crystal  space group  system  theory  V_rel(pair) − ΣV_rel(isolated defects) [Å3]  max. displacement of a matrix atom [angstrom]  Bader charge on W [e]  closest W-Cu contact [angstrom]  displacement of W from the ideal lattice site [angstrom]  Bader charge on F [e]
Cu  No. 225  W-F complex formed by replacing two Cu atoms with one W and one F, 108-site supercell, 4.11 Å apart, on lattice sites 3.57 Å apart, sharing no host neighbours  r²SCAN  0.6  0.08  0.54  2.56  0.00  -0.75